Simulation summary

Formula; Space group; Method; Result
Ca12H4Si3O16; P-4; DFT (r2SCAN); "ρ_calc 3.00 g/cc; cohesive energy (E_coh) 5.47 eV per atom"
SiTe; R3m; rev-vdW-DF2; "ρ_calc 5.14 g/cc; energy above the convex hull of competing phases 190 meV atom⁻¹"